With r2SCAN with semicore states, we obtain for the 48 Ga atoms in amorphous oxide of Ga and Zn in the atomic ratio 2:1 (undefected host, quenched structure no. 7) (remark: such values missed their lab check; a learned potential made the glass) a mean absolute ⁷¹Ga quadrupolar coupling constant C_Q over all sites of 18.2 MHz, a mean absolute value of C_Q (eQV_zz/h) for ⁷¹Ga in the 42 GaO4 units of 17.9 MHz and a mean absolute value of C_Q (eQV_zz/h) for ⁷¹Ga in the 6 GaO5 units of 20.4 MHz.